Al2In2SbAs3 (P-4m2), uniaxial strain ε = +0.75% along [001] by SCAN0 → computed bandgap 1.86 eV
SnHfO4 (I41/amd) by sX-LDA → computed bandgap 3.99 eV
BiScO3 (Cc), (100) biaxial strain, ε = -1.5% by DFT-HSE06 → computed bandgap 3.66 eV
CsSbCl6 (R-3), +2.4% equibiaxial strain in (0001), other strain components zero by DFT-r2SCAN → computed bandgap 2.43 eV